DFT results

| Crystal | Case | Method | Remark | Result |
|---|---|---|---|---|
| low-density amorphous InGaZnO₄ (5.24 g/cm³) | O atom (neighbours Zn at 1.84 Å (which has 4 O), In at 2.09 Å (5 O), In at 2.14 Å (5 O); 2.79 Å from the defect) at an O vacancy (charge +2; the missing O was bonded to 1 Ga and 3 Zn; nearest metals Zn at 1.8 Å, Ga at 2.0 Å, Zn at 2.8 Å, Zn at 2.8 Å and In at 3.5 Å), spectrum broadened by 1 eV, photon energies calibrated using the experimental ZnO peak | r²SCAN with half a core hole | not checked against measurements; a learned potential made the glass; includes a lasting rearrangement of the glass | peak absorption cross section at the oxygen K edge (1st peak out of 5) 1.00 Mb; O K-edge XAS peak cross-section (peak 2 of 5) 0.97 Mb; σ_peak (O K-edge XAS, peak 3 of 5) 0.80 Mb; O K-edge XAS peak cross-section (peak 4 of 5) 0.67 Mb; O K-edge XAS peak cross-section (peak 5 of 5) 0.52 Mb |
| a-In–Ga–Zn–O with cation ratio In:Ga:Zn = 10:1:1 | O atom (neighbours In at 2.06 Å (which has 5 O), In at 2.10 Å (6 O), In at 2.11 Å (5 O)), quenched sample no. 1, free of defects, convolved with a 1 eV broadening function, energies calibrated on the observed peak of ZnO | r²SCAN with a full core hole | not checked against measurements; a learned potential made the glass | peak absorption cross section at the oxygen K edge (1st peak out of 3) 1.02 Mb; O K-edge XAS peak cross-section (peak 2 of 3) 0.70 Mb; σ_peak (O K-edge XAS, peak 3 of 3) 0.80 Mb |
| a-In–Ga–Zn–O with cation ratio In:Ga:Zn = 5:1:3 | O atom (neighbours In at 2.07 Å (which has 5 O), In at 2.09 Å (6 O), In at 2.20 Å (6 O); 3.6 Å from the defect) at an O vacancy (charge 0; the missing O was bonded to 2 In, 1 Ga and 1 Zn; nearest metals In at 1.6 Å, In at 2.0 Å, Zn at 2.5 Å, Ga at 2.8 Å and Zn at 3.6 Å), spectrum broadened by 1 eV, photon energies calibrated using the experimental ZnO peak | r²SCAN with half a core hole | not checked against measurements; a learned potential made the glass | peak absorption cross section at the oxygen K edge (1st peak out of 2) 1.09 Mb; O K-edge XAS peak cross-section (peak 2 of 2) 0.95 Mb |
| a-In–Ga–Zn–O with cation ratio In:Ga:Zn = 1:1:2 | O atom (neighbours Ga at 1.89 Å (which has 3 O), Zn at 1.98 Å (4 O), Zn at 2.07 Å (4 O), In at 2.27 Å (6 O); 2.43 Å from the defect) at an O vacancy (charge 0; the missing O was bonded to 2 Ga and 1 Zn; nearest metals Ga at 1.4 Å, Ga at 1.4 Å, Zn at 2.1 Å, In at 3.1 Å and Zn at 3.2 Å), spectrum broadened by 1 eV, photon energies calibrated using the experimental ZnO peak | r²SCAN with a full core hole | not checked against measurements; a learned potential made the glass | peak absorption cross section at the oxygen K edge (1st peak out of 2) 1.01 Mb; O K-edge XAS peak cross-section (peak 2 of 2) 0.48 Mb |